{"compound": "Ta3N5 (tantalum nitride)", "space_group": "No. 63", "system": "Ir substituting for Ta (Ir_Ta), 8f position, CN = 6 (N), average neighbour distance 2.09 Å", "method": "DFT-r2SCAN", "Bader charge of the Ir atom in charge state +6 [e]": 1.51, "Bader charge of the Ir atom in charge state +5 [e]": 1.42, "Bader charge of the Ir atom in charge state +4 [e]": 1.31, "Bader charge of the Ir atom in charge state +3 [e]": 1.17, "Bader charge of the Ir atom in charge state -1 [e]": 1.38, "Bader charge of the Ir atom in charge state -2 [e]": 1.17}